Calculated properties

When initially bare anatase TiO2(101), after replacing 2.6 O per nm² by S (1.16 nm² cell) is calculated with r2SCAN+rVV10, the initial mean Bader charge of surface Ti later bonded to 1 added S is 2.31 e, the avg. Bader partial charge, surface Ti carrying 1 added S, after modification is 2.21 e, the mean interatomic distance, prior to modification, along the Ti–O back bonds that stay intact, for surface Ti binding 1 added S is 1.971 angstrom and the average backbond length to O after the modification for surface Ti bound to 1 of the added S (intact backbonds only) is 1.953 angstrom.

When an InP(110) slab with 8.2 HCl per nm² adsorbed on its originally bare surface (1.47 nm² surface cell) is calculated with r2SCAN+rVV10 (remark: a rebuilt layer, which a real surface needn't reach), the mean Bader charge before the modification, lifted surface In bonded to 2 Cl of the added atoms is 0.87 e, the Bader charge after modification (mean), lifted surface In bonded to 2 added Cl is 1.24 e, the average pre-modification In–P bond distance over the unbroken backbonds of lifted surface In coordinated to 2 added Cl is 2.509 angstrom and the In–P bond length following modification, averaged over the intact back bonds of raised surface In bonded to 2 added Cl is 2.534 angstrom.

We ran r2SCAN+rVV10 on a rearranged OH-bearing amorphous InGaZnO4 slab with 1.7 Br atoms per nm² in place of OH (1.16 nm² surface cell) (remark: one patch of a glass that a learned potential made) and found that its initial mean Bader charge of surface Ga later bonded to 1 added Br is 1.96 e, its avg. Bader partial charge, surface Ga carrying 1 added Br, after modification is 1.81 e, its mean interatomic distance, prior to modification, along the Ga–O back bonds that stay intact, for surface Ga binding 1 added Br is 1.857 angstrom and its average backbond length to O after the modification for surface Ga bound to 1 of the added Br (intact backbonds only) is 1.853 angstrom.

We ran r2SCAN+rVV10 on initially clean amorphous HfO2 with 10.0 O atoms per nm² each replaced by 2 F (1.20 nm² surface cell) (remark: a rebuilt layer, which a real surface needn't reach; one patch of a glass that a learned potential made; the slab may be too thin) and found that its initial mean Bader charge of surface Hf later bonded to 1 added F is 2.70 e, its avg. Bader partial charge, surface Hf carrying 1 added F, after modification is 2.74 e, its mean interatomic distance, prior to modification, along the Hf–O back bonds that stay intact, for surface Hf binding 1 added F is 2.160 angstrom and its average backbond length to O after the modification for surface Hf bound to 1 of the added F (intact backbonds only) is 2.149 angstrom.

When N-covered NiAl(110) at a coverage of 4.3 N atoms/nm², starting from the clean surface (0.92 nm² surface cell) is calculated with r2SCAN+rVV10 (remark: a rebuilt layer, which a real surface needn't reach), the initial mean Bader charge of surface Al later bonded to 1 added N is 1.61 e, the avg. Bader partial charge, surface Al carrying 1 added N, after modification is 1.99 e, the mean interatomic distance, prior to modification, along the Al–Ni back bonds that stay intact, for surface Al binding 1 added N is 2.495 angstrom and the average backbond length to Ni after the modification for surface Al bound to 1 of the added N (intact backbonds only) is 2.539 angstrom.

We ran r2SCAN+rVV10 on α-quartz SiO2(0001) with 9.7 geminal silanols per nm², after adsorbing 0.7 HF per nm² (1.44 nm² cell) and found that its initial mean Bader charge of surface Si later bonded to 1 added F is 3.35 e, its avg. Bader partial charge, surface Si carrying 1 added F, after modification is 3.36 e, its mean interatomic distance, prior to modification, along the Si–O back bonds that stay intact, for surface Si binding 1 added F is 1.620 angstrom and its average backbond length to O after the modification for surface Si bound to 1 of the added F (intact backbonds only) is 1.607 angstrom.

We ran r2SCAN+rVV10 on initially bare Ir(100), after adsorbing 10.2 H per nm² (1.18 nm² cell) and found that its initial mean Bader charge of surface Ir later bonded to 1 added H is -0.06 e, its avg. Bader partial charge, surface Ir carrying 1 added H, after modification is 0.05 e, its initial mean bond distance to back-bonded Ir neighbors, intact bonds, for surface Ir that takes up 1 added H is 2.673 angstrom and its mean bond distance from surface Ir carrying 1 added H to its back-bonded Ir neighbors, intact bonds, after modification is 2.679 angstrom.

When F-covered Al(110) at a coverage of 4.4 F atoms/nm², starting from the clean surface (0.90 nm² surface cell) is calculated with r2SCAN+rVV10 (remark: a rebuilt layer, which a real surface needn't reach), the initial mean Bader charge of surface Al later bonded to 1 added F is -0.07 e, the avg. Bader partial charge, surface Al carrying 1 added F, after modification is 0.40 e, the initial mean bond distance to back-bonded Al neighbors, intact bonds, for surface Al that takes up 1 added F is 2.789 angstrom and the mean bond distance from surface Al carrying 1 added F to its back-bonded Al neighbors, intact bonds, after modification is 2.811 angstrom.

We ran r2SCAN+rVV10 on Cl-covered GaAs(110) at a coverage of 13.3 Cl atoms/nm², starting from the clean surface (1.35 nm² surface cell) (remark: a rebuilt layer, which a real surface needn't reach) and found that its mean Bader charge before the modification, lifted surface Ga bonded to 4 Cl of the added atoms is 0.68 e and its Bader charge after modification (mean), lifted surface Ga bonded to 4 added Cl is 1.65 e.

When hydroxylated β-Ga2O3(010) (initially 5.8 terminal and 5.8 bridging OH/nm²) with 11.6 OH/nm² replaced by Cl (1.37 nm² surface cell) is calculated with r2SCAN+rVV10 (remark: a rebuilt layer, which a real surface needn't reach), the initial mean Bader charge of surface Ga later bonded to 1 added Cl is 1.99 e, the avg. Bader partial charge, surface Ga carrying 1 added Cl, after modification is 1.94 e, the mean interatomic distance, prior to modification, along the Ga–O back bonds that stay intact, for surface Ga binding 1 added Cl is 1.912 angstrom and the average backbond length to O after the modification for surface Ga bound to 1 of the added Cl (intact backbonds only) is 1.897 angstrom.

We ran r2SCAN+rVV10 on F-covered Ru(0001) at a coverage of 1.3 F atoms/nm², starting from the clean surface (0.76 nm² surface cell) and found that its initial mean Bader charge of surface Ru later bonded to 1 added F is -0.06 e, its avg. Bader partial charge, surface Ru carrying 1 added F, after modification is 0.13 e, its initial mean bond distance to back-bonded Ru neighbors, intact bonds, for surface Ru that takes up 1 added F is 2.656 angstrom and its mean bond distance from surface Ru carrying 1 added F to its back-bonded Ru neighbors, intact bonds, after modification is 2.665 angstrom.

When initially clean bixbyite Y2O3(111) after adsorption of 0.5 HCl/nm² (1.94 nm² surface cell) is calculated with r2SCAN+rVV10, the initial mean Bader charge of surface Y later bonded to 1 added Cl is 2.18 e, the avg. Bader partial charge, surface Y carrying 1 added Cl, after modification is 2.21 e, the mean interatomic distance, prior to modification, along the Y–O back bonds that stay intact, for surface Y binding 1 added Cl is 2.231 angstrom and the average backbond length to O after the modification for surface Y bound to 1 of the added Cl (intact backbonds only) is 2.265 angstrom.

We ran r2SCAN+rVV10 on a MgO(100) slab with 2.8 HF per nm² adsorbed on its originally bare surface (1.41 nm² surface cell) (remark: a rebuilt layer, which a real surface needn't reach) and found that its mean Bader charge before the modification, lifted surface O bonded to 1 H of the added atoms is -1.74 e, its Bader charge after modification (mean), lifted surface O bonded to 1 added H is -1.42 e, its average pre-modification O–Mg bond distance over the unbroken backbonds of lifted surface O coordinated to 1 added H is 2.098 angstrom and its O–Mg bond length following modification, averaged over the intact back bonds of raised surface O bonded to 1 added H is 1.970 angstrom.

When F-covered Mo(100) at a coverage of 10.1 F atoms/nm², starting from the clean surface (0.79 nm² surface cell) is calculated with r2SCAN+rVV10 (remark: r2SCAN+rVV10's magnetism here may be an artefact), the initial mean Bader charge of surface Mo later bonded to 2 added F is -0.10 e, the avg. Bader partial charge, surface Mo carrying 2 added F, after modification is 0.65 e, the initial mean bond distance to back-bonded Mo neighbors, intact bonds, for surface Mo that takes up 2 added F is 2.713 angstrom and the mean bond distance from surface Mo carrying 2 added F to its back-bonded Mo neighbors, intact bonds, after modification is 2.845 angstrom.

When HF-treated ZnO(10-10) (wurtzite, bare before treatment, 1.5 molecules adsorbed per nm²) (1.34 nm² surface cell) is calculated with r2SCAN+rVV10, the initial mean Bader charge of surface Zn later bonded to 1 added F is 1.24 e, the avg. Bader partial charge, surface Zn carrying 1 added F, after modification is 1.36 e, the mean interatomic distance, prior to modification, along the Zn–O back bonds that stay intact, for surface Zn binding 1 added F is 1.888 angstrom and the average backbond length to O after the modification for surface Zn bound to 1 of the added F (intact backbonds only) is 1.980 angstrom.

When S-covered Cu(110) at a coverage of 8.4 S atoms/nm², starting from the clean surface (0.72 nm² surface cell) is calculated with r2SCAN+rVV10 (remark: a rebuilt layer, which a real surface needn't reach), the initial mean Bader charge of surface Cu later bonded to 1 added S is 0.00 e, the avg. Bader partial charge, surface Cu carrying 1 added S, after modification is 0.14 e, the initial mean bond distance to back-bonded Cu neighbors, intact bonds, for surface Cu that takes up 1 added S is 2.506 angstrom and the mean bond distance from surface Cu carrying 1 added S to its back-bonded Cu neighbors, intact bonds, after modification is 2.539 angstrom.

When fluorinated rutile SnO2(110), with 4.7 terminal F and 4.7 bridging F per nm², after replacing 0.8 O per nm² by 2 F each (1.29 nm² cell) is calculated with r2SCAN+rVV10 (remark: a rebuilt layer, which a real surface needn't reach; sensitive to the slab's thickness), the mean Bader charge before the modification, lifted surface Sn bonded to 1 F of the added atoms is 2.68 e, the Bader charge after modification (mean), lifted surface Sn bonded to 1 added F is 2.70 e, the mean length of the intact back bonds to F, O before the modification (lifted surface Sn bonded to 1 F of the added atoms) is 2.042 Å and the mean length of the intact back bonds to F, O after the modification (lifted surface Sn bonded to 1 F of the added atoms) is 2.037 Å.

We ran r2SCAN+rVV10 on monolayer MoS2, after adsorbing 0.7 O per nm² (1.40 nm² cell) and found that its initial mean Bader charge of surface S later bonded to 1 added O is -0.66 e, its avg. Bader partial charge, surface S carrying 1 added O, after modification is 0.55 e, its mean interatomic distance, prior to modification, along the S–Mo back bonds that stay intact, for surface S binding 1 added O is 2.403 angstrom and its average backbond length to Mo after the modification for surface S bound to 1 of the added O (intact backbonds only) is 2.372 angstrom.

When a rearranged form of amorphous Al2O3 with OH, after adsorbing 7.2 HCl per nm² (1.11 nm² cell) is calculated with r2SCAN+rVV10 (remark: a rebuilt layer, which a real surface needn't reach; one patch of a glass that a learned potential made), the initial mean Bader charge of surface Al later bonded to 1 added Cl is 2.58 e, the avg. Bader partial charge, surface Al carrying 1 added Cl, after modification is 2.58 e, the mean interatomic distance, prior to modification, along the Al–O back bonds that stay intact, for surface Al binding 1 added Cl is 1.777 angstrom and the average backbond length to O after the modification for surface Al bound to 1 of the added Cl (intact backbonds only) is 1.837 angstrom.

We ran r2SCAN+rVV10 on AlN(10-10), with one NH2 on each top Al and one H on each top N, after adsorbing 6.5 HCl per nm² (0.93 nm² surface cell) and found that its initial mean Bader charge of surface N later bonded to 1 added H is -1.55 e and its avg. Bader partial charge, surface N carrying 1 added H, after modification is -1.47 e.

We ran r2SCAN+rVV10 on rearranged NH2/NH-terminated amorphous Si3N4 after replacement of 2.6 NH2/nm² with Br (1.16 nm² surface cell) (remark: one patch of a glass that a learned potential made) and found that its initial mean Bader charge of surface Si later bonded to 1 added Br is 3.19 e, its avg. Bader partial charge, surface Si carrying 1 added Br, after modification is 3.08 e, its mean interatomic distance, prior to modification, along the Si–N back bonds that stay intact, for surface Si binding 1 added Br is 1.768 angstrom and its average backbond length to N after the modification for surface Si bound to 1 of the added Br (intact backbonds only) is 1.757 angstrom.

We ran r2SCAN+rVV10 on a rearranged form of bare C54-TiSi2(001), after adsorbing 15.3 H per nm² (1.57 nm² cell) (remark: a rebuilt layer, which a real surface needn't reach) and found that its initial mean Bader charge of surface Ti later bonded to 3 added H is 1.25 e, its avg. Bader partial charge, surface Ti carrying 3 added H, after modification is 1.28 e, its pre-modification mean length of intact back-bonds to Si and Ti at surface Ti sites that receive 3 added H is 2.633 angstrom and its bond distance averaged over the intact back bonds from surface Ti carrying 3 added H to its Si and Ti neighbors, after modification is 2.619 angstrom.

We ran r2SCAN+rVV10 on F-exchanged Si(111):Cl (one Cl per top Si atom) with 0.9 Cl per nm² converted to F (1.15 nm² surface cell) and found that its initial mean Bader charge of surface Si later bonded to 1 added F is 0.71 e, its avg. Bader partial charge, surface Si carrying 1 added F, after modification is 0.89 e, its initial mean bond distance to back-bonded Si neighbors, intact bonds, for surface Si that takes up 1 added F is 2.349 angstrom and its mean bond distance from surface Si carrying 1 added F to its back-bonded Si neighbors, intact bonds, after modification is 2.349 angstrom.

When initially bare Pt(111), after adsorbing 3.7 H per nm² (0.80 nm² cell) is calculated with r2SCAN+rVV10 (remark: r2SCAN+rVV10's magnetism here may be an artefact), the initial mean Bader charge of surface Pt later bonded to 1 added H is -0.06 e, the avg. Bader partial charge, surface Pt carrying 1 added H, after modification is -0.02 e, the initial mean bond distance to back-bonded Pt neighbors, intact bonds, for surface Pt that takes up 1 added H is 2.782 angstrom and the mean bond distance from surface Pt carrying 1 added H to its back-bonded Pt neighbors, intact bonds, after modification is 2.804 angstrom.

When F-covered RuAl(110) at a coverage of 23.9 F atoms/nm², starting from the clean surface (1.00 nm² surface cell) is calculated with r2SCAN+rVV10 (remark: a rebuilt layer, which a real surface needn't reach; r2SCAN+rVV10's magnetism here may be an artefact), the initial mean Bader charge of surface Al later bonded to 3 added F is 1.72 e, the avg. Bader partial charge, surface Al carrying 3 added F, after modification is 2.34 e, the mean interatomic distance, prior to modification, along the Al–Ru back bonds that stay intact, for surface Al binding 3 added F is 2.565 angstrom and the average backbond length to Ru after the modification for surface Al bound to 3 of the added F (intact backbonds only) is 2.414 angstrom.

We ran r2SCAN+rVV10 on fluorinated monoclinic ZrO2 (001) surface with 7.5 F in bridging sites per nm², after 3.7 HF per nm² adsorbed (1.07 nm² surface cell) and found that its initial mean Bader charge of surface O later bonded to 1 added H is -1.19 e, its avg. Bader partial charge, surface O carrying 1 added H, after modification is -1.26 e, its mean interatomic distance, prior to modification, along the O–Zr back bonds that stay intact, for surface O binding 1 added H is 1.951 angstrom and its average backbond length to Zr after the modification for surface O bound to 1 of the added H (intact backbonds only) is 2.101 angstrom.

We ran r2SCAN+rVV10 on initially bare TiN(100), after adsorbing 11.2 Cl per nm² (0.71 nm² cell) (remark: a rebuilt layer, which a real surface needn't reach) and found that its mean Bader charge before the modification, lifted surface Ti bonded to 5 Cl of the added atoms is 1.84 e and its Bader charge after modification (mean), lifted surface Ti bonded to 5 added Cl is 2.00 e.

When OH/4H-SiC(0001) (one adsorbate on each top Si) after OH → F substitution at 1.0 nm⁻² (0.98 nm² surface cell) is calculated with r2SCAN+rVV10 (remark: on the hexagonally stacked one of this polytype's two terraces; the starting surface has a lower form), the initial mean Bader charge of surface Si later bonded to 1 added F is 3.02 e, the avg. Bader partial charge, surface Si carrying 1 added F, after modification is 3.04 e, the mean interatomic distance, prior to modification, along the Si–C back bonds that stay intact, for surface Si binding 1 added F is 1.877 angstrom and the average backbond length to C after the modification for surface Si bound to 1 of the added F (intact backbonds only) is 1.866 angstrom.

We ran r2SCAN+rVV10 on initially bare Si0.5Ge0.5(100), with buckled dimers (p(2×2)), after adsorbing 1.6 Br per nm² (1.23 nm² cell) (remark: one random arrangement of the alloy) and found that its initial mean Bader charge of surface Si later bonded to 1 added Br is -0.06 e, its avg. Bader partial charge, surface Si carrying 1 added Br, after modification is 0.62 e, its pre-modification mean length of intact back-bonds to Ge and Si at surface Si sites that receive 1 added Br is 2.379 angstrom and its bond distance averaged over the intact back bonds from surface Si carrying 1 added Br to its Ge and Si neighbors, after modification is 2.413 angstrom.